Nb4C3N (space group Pm-3m) by MACE-MPA-0 (machine-learned potential) (remark: doubtful: the cell and its end members may not have kept one structure) -> alloy formation enthalpy from the Fm3̄m parent compounds NbC and NbN -19.85 meV per atom